Computed values

Q: What does HISS give for the point defect Mn_Ge in argutite (GeO2) (net spin 3 μB at charge 0 and 4 μB at charge -1) (remark: such values missed their lab check)?
A: The vertical emission energy for recombination of a conduction band electron with the defect in charge state 0 is 1.08 eV, the Franck-Condon photoionization energy for electron release from charge -1 is 3.59 eV, the photon energy of vertical emission on hole capture at charge -1, if radiative is 1.45 eV and the vertical excitation energy from the VBM to the defect level, initial charge state 0 is 3.96 eV.

Q: What does hybrid DFT (HSE06) give for Ag on Si's site in zinc-blende SiGe [F-43m] (an ordered alloy, net spin 2 μB at charge -1 and 1 μB at charge -2) (remark: the spin is unsure; such energies were too low in their lab check)?
A: The vertical emission energy for recombination of a conduction band electron with the defect in charge state -1 is 0.11 eV, the Franck-Condon photoionization energy for electron release from charge -2 is 0.32 eV, the photon energy of vertical emission on hole capture at charge -2, if radiative is 0.77 eV and the vertical excitation energy from the VBM to the defect level, initial charge state -1 is 0.98 eV.

Task: estimate the HISS result for Bi on La's site in hexagonal La2O3 [P-3m1] (net spin 1 μB at charge +1 and 0 μB at charge 0) (remark: one charge is never the lowest (negative U); the host also self-traps holes; such values missed their lab check).
Answer: photon energy of vertical emission on hole capture at charge 0, if radiative 0.33 eV and vertical excitation energy from the VBM to the defect level, initial charge state +1 2.37 eV

Q: What does DD-r²SCAN give for a nearest-neighbor V_Si–Mg_Si pair in 4H-SiC (on the quasi-cubic site of Si and the quasi-cubic site of Si, net spin 1 μB at charge +1 and 0 μB at charge 0) (remark: the spin is unsure; may be a broken-symmetry spin state; the same atoms are lower as another defect; such values missed their lab check)?
A: The vertical emission energy for recombination of a conduction band electron with the defect in charge state +1 is 2.58 eV, the Franck-Condon photoionization energy for electron release from charge 0 is 3.36 eV, the photon energy of vertical emission on hole capture at charge 0, if radiative is 0.14 eV and the vertical excitation energy from the VBM to the defect level, initial charge state +1 is 0.92 eV.

Q: What does HISS give for the point defect C_O in monoclinic ZrO2 [P2_1/c, monoclinic] (on the O site with 3 Zr neighbours at a mean 2.09 Å, net spin 1 μB at charge +1 and 0 μB at charge 0, in a metastable form at charge 0) (remark: one charge is never the lowest (negative U); such values missed their lab check)?
A: The vertical emission energy for recombination of a conduction band electron with the defect in charge state +1 is 0.88 eV and the Franck-Condon photoionization energy for electron release from charge 0 is 3.12 eV.

Q: What does DD-r²SCAN give for a nearest-neighbor Ta_Hf–Ba_Hf pair in monoclinic HfO2 (net spin 1 μB at charge 0 and 0 μB at charge -1, in a metastable form at charge -1) (remark: one charge is never the lowest (negative U); such values missed their lab check)?
A: The vertical emission energy for recombination of a conduction band electron with the defect in charge state 0 is 3.00 eV and the Franck-Condon photoionization energy for electron release from charge -1 is 6.02 eV.

Q: What does hybrid DFT (HSE06) give for a nearest-neighbor Se_Si–Ge_Si pair in diamond cubic Si (net spin 1 μB at charge +1 and 0 μB at charge 0) (remark: such energies were too low in their lab check)?
A: The vertical emission energy for recombination of a conduction band electron with the defect in charge state +1 is 0.20 eV, the Franck-Condon photoionization energy for electron release from charge 0 is 0.24 eV, the photon energy of vertical emission on hole capture at charge 0, if radiative is 0.90 eV and the vertical excitation energy from the VBM to the defect level, initial charge state +1 is 0.94 eV.

Task: estimate the HISS result for a nearest-neighbor F_O–C_O pair in alpha-quartz SiO2 [P3_221, trigonal] (net spin 0 μB at charge +3 and 1 μB at charge +2) (remark: one charge is never the lowest (negative U); the pair isn't bound at some charges; an unsure charge correction; such values missed their lab check).
Answer: vertical emission energy for recombination of a conduction band electron with the defect in charge state +3 5.59 eV, Franck-Condon photoionization energy for electron release from charge +2 8.96 eV and vertical excitation energy from the VBM to the defect level, initial charge state +3 3.38 eV

Q: What does hybrid DFT (HSE06) give for the point defect Fe_Ti in anatase TiO2 [I4_1/amd, tetragonal] (net spin 4 μB at charge 0 and 5 μB at charge -1) (remark: such energies were too low in their lab check)?
A: The vertical emission energy for recombination of a conduction band electron with the defect in charge state 0 is 1.34 eV and the Franck-Condon photoionization energy for electron release from charge -1 is 3.66 eV.

Task: estimate the DD-r²SCAN result for the point defect Ta_Hf in ordered Hf0.5Zr0.5O2 [Pc, monoclinic] (net spin 0 μB at charge +1 and 1 μB at charge 0) (remark: the host also self-traps holes; such values missed their lab check).
Answer: photon energy of vertical emission on hole capture at charge 0, if radiative 4.01 eV and vertical excitation energy from the VBM to the defect level, initial charge state +1 5.89 eV

Task: estimate the DFT (r2SCAN) result for interstitial N in α-Al2O3 [R-3c] (net spin 1 μB at charge 0 and 0 μB at charge -1, in a metastable form at charge -1) (remark: such energies were too low in their lab check).
Answer: vertical emission energy for recombination of a conduction band electron with the defect in charge state 0 2.40 eV, Franck-Condon photoionization energy for electron release from charge -1 5.48 eV, photon energy of vertical emission on hole capture at charge -1, if radiative 1.67 eV and vertical excitation energy from the VBM to the defect level, initial charge state 0 4.75 eV

Task: estimate the DD-r²SCAN result for a nearest-neighbor V_Ga–Zn_Ga pair in wurtzite GaN (net spin 2 μB at charge -2 and 1 μB at charge -3, in a metastable form at charge -3) (remark: the pair isn't bound at some charges; such values missed their lab check).
Answer: vertical emission energy for recombination of a conduction band electron with the defect in charge state -2 0.50 eV, Franck-Condon photoionization energy for electron release from charge -3 1.78 eV, photon energy of vertical emission on hole capture at charge -3, if radiative 1.91 eV and vertical excitation energy from the VBM to the defect level, initial charge state -2 3.19 eV

Task: estimate the HISS result for Re on Al's site in wurtzite AlN [P63mc] (net spin 0 μB at charge +4 and 1 μB at charge +3) (remark: an unsure charge correction; such values missed their lab check).
Answer: vertical emission energy for recombination of a conduction band electron with the defect in charge state +4 5.43 eV and vertical excitation energy from the VBM to the defect level, initial charge state +4 1.19 eV

Q: What does DD-r²SCAN give for the point defect Au_C in cubic diamond (C) (net spin 3 μB at charge 0 and 2 μB at charge -1) (remark: such values missed their lab check)?
A: The vertical emission energy for recombination of a conduction band electron with the defect in charge state 0 is 1.76 eV, the Franck-Condon photoionization energy for electron release from charge -1 is 2.12 eV, the photon energy of vertical emission on hole capture at charge -1, if radiative is 3.46 eV and the vertical excitation energy from the VBM to the defect level, initial charge state 0 is 3.82 eV.

Task: estimate the hybrid DFT (HSE06) result for a nearest-neighbor V_N–C_Si pair in β-Si3N4 [P6_3/m, hexagonal] (on the N site with 3 Si neighbours at a mean 1.74 Å, net spin 1 μB at charge -2 and 0 μB at charge -3, in a metastable form at charge -2) (remark: it has rearranged away from the named sites; the same atoms are lower as another defect; such energies were too low in their lab check).
Answer: vertical emission energy for recombination of a conduction band electron with the defect in charge state -2 1.02 eV, Franck-Condon photoionization energy for electron release from charge -3 3.30 eV, photon energy of vertical emission on hole capture at charge -3, if radiative 2.47 eV and vertical excitation energy from the VBM to the defect level, initial charge state -2 4.75 eV

Q: What does HISS give for Mg on Ga's site next to a vacancy of Ga in beta-Ga2O3 [C2/m] (on the Ga site with 4 O neighbours at a mean 1.84 Å and the Ga site with 4 O neighbours at a mean 1.84 Å, net spin 2 μB at charge +2 and 1 μB at charge +1) (remark: the same atoms are lower as another defect; such values missed their lab check)?
A: The vertical emission energy for recombination of a conduction band electron with the defect in charge state +2 is 2.61 eV.

Task: estimate the hybrid DFT (HSE06) result for Ta on Cd's site in zinc-blende CdTe [F-43m] (net spin 1 μB at charge +2 and 2 μB at charge +1) (remark: such energies were too low in their lab check).
Answer: vertical emission energy for recombination of a conduction band electron with the defect in charge state +2 0.77 eV, Franck-Condon photoionization energy for electron release from charge +1 1.27 eV, photon energy of vertical emission on hole capture at charge +1, if radiative 0.24 eV and vertical excitation energy from the VBM to the defect level, initial charge state +2 0.74 eV